DFT results

O6Pb2SnTi (P4/mmm, No. 123) / PBEsol (remark: doubtful) / electron effective mass: 0.71 m_0
Cs2LiYF6 (Fm-3m) / LDA / electron effective mass: 0.44 m_0
HfNiGe (F-43m) / PBEsol / electron effective mass: 0.62 m_0
AlGa3P5Tl (R3m, No. 160) / PBEsol / electron effective mass: 0.09 m_0
S5Se3W4 (Cm, No. 8) / PBE+D3(BJ) (remark: doubtful) / electron effective mass: 0.49 m_0
Ge2Bi2S2Te3 (Cm) / LDA / electron effective mass: 0.27 m_0
BrMg2P (R3m, No. 160), -3% (11-20) biaxial strain / PBE / electron effective mass: 0.18 m_0
O9Pb3Ti2Zr (Pmm2, No. 25) / PBE (remark: doubtful) / electron effective mass: 1.29 m_0
Al2CaO6Zr (P4/mmm, No. 123) / PBE / electron effective mass: 0.61 m_0
PdPt3Sn4Ti4 (P-43m, No. 215) / GLLB-SC / electron effective mass: 1.04 m_0
BiF4K (Cmmm, No. 65) / r2SCAN (remark: doubtful) / electron effective mass: 1.11 m_0
O8Si3Sn (P2/m, No. 10), +0.8% (001) biaxial strain / PBE / electron effective mass: 0.42 m_0
AsGa4P3 (Amm2, No. 38) / PBEsol / electron effective mass: 0.08 m_0
scheelite strontium tungstate, -3% (001) biaxial strain / WC / electron effective mass: 3.14 m_0
BeHgS2 (R3m, No. 160) / PBE / electron effective mass: 0.14 m_0
AlBiO3 (I4/mcm, No. 140) / PBE / electron effective mass: 0.23 m_0